{"compound": "Pb6S2Se3Te", "space_group": "P-3m1", "system": "In_{Pb} defect (site 1 of 3), 1 out of 24", "method": "DFT-HSE06", "remark": "doubtful: the k-mesh, or the interpolation on it, may be too coarse", "theoretical widest gap near the Fermi level [eV]": 0.764}
{"compound": "Zn2BiSbO6", "space_group": "R-3", "system": "F_{O} defect, 1 out of 18", "method": "DFT-HSE06", "theoretical widest gap near the Fermi level [eV]": 2.216, "theoretical gap between filled and empty levels [eV]": 0.000}